Computed values

PET-OMAD-S+D3(BJ) (machine-learned potential) predicts that MgCd7SSe7 (P3m1) ((0001)-plane biaxial strain: -1.5%) (remark: without LO-TO splitting) has a highest zone-center phonon of 317 cm-1.
r²SCAN predicts that LaInTe2 (R3m) (under uniaxial strain of +2% in the [11-20] direction, other dimensions fixed) (remark: without LO-TO splitting) has a highest zone-center phonon of 130 cm-1.
MACE-MPA-0+D3(BJ) (machine-learned potential) predicts that Be3Zn2O5 (R3m) (remark: without LO-TO splitting) has a highest zone-center phonon of 976 cm-1.
r²SCAN+D3(BJ) gives HfSn2S5Se (P3m1) (remark: without LO-TO splitting) a highest zone-center phonon of 356 cm-1.
r²SCAN predicts that Al6As5Sb (P-4m2) (remark: without LO-TO splitting) has a highest zone-center phonon of 386 cm-1.
r²SCAN predicts that Li3BrICl (Cc) (-0.75% biaxial strain in the (100) plane) (remark: without LO-TO splitting) has a highest zone-center phonon of 370 cm-1.
LDA gives hexagonal WC ([0001] axis strained uniaxially by +2.4%) (remark: without LO-TO splitting) a highest zone-center phonon of 608 cm-1.
GGA-PBEsol predicts that ZrPdCu4 (F-43m) (remark: without LO-TO splitting) has a highest zone-center phonon of 352 cm-1.
GGA-PBEsol predicts that Ca2AlNbO6 (I4/m) (remark: without LO-TO splitting) has a highest zone-center phonon of 842 cm-1.
PET-MAD-S 1.6+D3(BJ) (machine-learned potential) gives HfZrRh2P2 (R3m) (remark: without LO-TO splitting) a highest zone-center phonon of 289 cm-1.
GGA-PBEsol gives AlB3N3Sb (R3m) (remark: without LO-TO splitting) a highest zone-center phonon of 1208 cm-1.
SevenNet-0 (machine-learned potential) predicts that YGa3N4 (Pmm2) (same cell size and shape as InGa3N4) (remark: without LO-TO splitting) has a highest zone-center phonon of 637 cm-1.